At the r²SCAN level, the (116) surface of Cu6ZnFe2Ge3S12 (space group I-4) (remark: may be polar) shows a surface energy of 0.54 J m⁻². According to r2SCAN, intrinsic part, bands filled at 300 K, ReOsC (space group P63mc) has an unconventional spin Hall conductivity (r²SCAN, spin polarisation along the spin flow) of 96 ħ/e S/cm and a r2SCAN SHC of -209 ħ/e S/cm. At the r²SCAN level, the (10-11) face of huntite-type dysprosium aluminium borate shows a surface energy of 1.05 J m⁻². According to r2SCANh, 1:2 ordered perovskite barium magnesium niobate has a net magnetic moment μ of 0.00 μ_B/atom. At the r²SCAN level, the (1 1 2) face of Pd2Cu5Ga (space group P4/mmm) shows a surface energy of 1.45 J m⁻². At the Meep, on PBEsol level, Co3InSn2 (space group P6/mmm) (gap: HSE06) shows a best focus (BF) difference between two pitches on the photomask of 10.1 nm and a photomask dense-line image contrast of 92.1 %. At the r²SCAN level, SrIn (space group Fdd2) shows a net magnetic moment μ of 0.00 μ_B/atom. At the GGA-PBEsol level, MoNi8 (space group I4/mmm) shows a V/N of 10.8 Å^3/atom. At the r²SCAN level, AgAl8 (space group I4/mmm) shows a net magnetic moment μ of 0.00 μ_B/atom. According to HSE, rock-salt lead(II) selenide (space group Fm-3m) (carriers: electrons) has a me* (HSE06, lightest direction) of 0.07 m0, a maximum eigenvalue of the electron effective mass tensor at the HSE06 level of 0.07 m0, an assured electron density-of-states effective mass (HSE06) of 0.15 m0, a HSE06 Fermi surface complexity factor for electrons of 3, an assured electron Fermi-surface complexity factor Nv*K* at the HSE06 level of 3 and a minimum same-k energy spacing from the lowest conduction band to the next near the conduction band minimum in HSE06 of 1.57 eV. According to Eliashberg theory (on r2SCAN's linear response, with PBEsol's spin-orbit correction), AuPb (space group P63/mmc) has an electronic heat capacity coefficient calculated with r2SCAN, after any correction for spin-orbit interaction of 2.63 mJ/(mol K²), an anisotropic Eliashberg Tc with the r2SCAN functional (incl. SOC correction, if any) of 0.9 K, an electron-phonon interaction constant λ of 0.58, a superconducting Tc within the isotropic approximation to Eliashberg theory of 0.9 K, a defect-free London length λL calculated with r2SCAN, including the spin-orbit correction if any of 39 nm and a clean-limit coherence length (r2SCAN, with any SOC correction) of 1052 nm. According to r2SCAN+U, manganese(III) arsenate (space group P21/c) has a formation enthalpy of -1.69 eV/atom. At the r2SCAN+rVV10 level, Sb8Te3 (space group R-3m) shows a V/N of 31.6 Å^3/atom. At the r2SCAN+rVV10 level, Ga2PbTe (space group I-42d) shows a formation enthalpy of -0.06 eV/atom. At the r²SCAN level, the (21-30) surface of Cu3In (space group P63/mmc) shows a surface energy of 1.15 J m⁻². At the r2SCAN+rVV10 level, hafnium pentatelluride (space group Cmcm) shows a formation enthalpy of -0.50 eV/atom. According to r2SCAN+rVV10, the (1 1 2) face of Mn3Fe (space group Immm) has a WF of 4.73 eV. At the a photodiode's simulation (drift-diffusion, with HSE06's gap and AMSET on r2SCAN's bands) level, Hf3GeO8 (space group I-42m) shows a bandwidth-efficiency product of 0.00 GHz and a QE (λ = 193 nm) of 0.00 %. At the r²SCAN level, langasite-type BTGS shows a highest principal lattice thermal conductivity (LTC) at 300 K from an r2SCAN phonon BTE calculation of 3.79 W/(m·K). At the GGA-PBEsol level, the (210) surface of Ti2NbSn (space group Fm-3m) shows a WF of 3.90 eV. According to a model fitted to full electron-phonon transport (PBEsol, on bands fitted to HSE06's), 1T-tin(IV) selenide has a maximum n-type power factor (direction-averaged, from a model fitted to full matrix elements) of 14 μW/(cm K²). At the r2SCAN+U level, LiNiTiO4 (space group C2/c) shows a maximum on-site magnetic moment of 0.99 μB, a magnetic polarization J of 0.00 T and a min(E_non-FM) − EFM of -2 meV per magnetic atom. At the r2SCAN+U level, BaMo2O3(PO4)(P2O7) (space group Cc) shows a calculated energy gap of 1.58 eV. According to r²SCAN, Rb4CdCl6 (space group R-3c) has a calculated energy gap of 4.67 eV. According to DD-RSH-CAM with spin-orbit coupling, Sr5Ta4O15 (space group P-3c1) has a calculated excess of the smallest direct bandgap over the fundamental bandgap at the DD-RSH-CAM level of 0.00 eV. At the r2SCANh, of the electrons alone, at long wavelengths level, NaCaSiO3(OH) (space group P21) shows a birefringence of 0.039 and an optical refractive index of 1.602. At the r2SCAN+rVV10 level, RbAgHfSe3 (space group Cmcm) shows a net magnetic moment μ of 0.00 μ_B/atom. According to DD-r2SCANH with spin-orbit coupling, Zr2Se3S3 (space group Pm) has a DD-r²SCANH direct–fundamental gap difference Eg,dir − Eg of 0.26 eV. According to r2SCAN+rVV10, Ba10Bi7Nb3O30 (space group P-1) has a ρ_calc of 7.50 g cm⁻³, a formation energy with respect to competing phases of 10 meV per atom and a cohesive energy per atom of 5.41 eV/atom. At the PBE0 level, BaHf15O31 (space group P1) shows an ε(0) of 19.1. According to HSE, La4AgTe3 (space group Pm-3m) has a calculated energy gap of 0.00 eV. At the r²SCAN level, the (1 1 0) face of lithium gallium oxide (space group Pna21) (remark: may be polar) shows a surface energy of 1.57 J m⁻².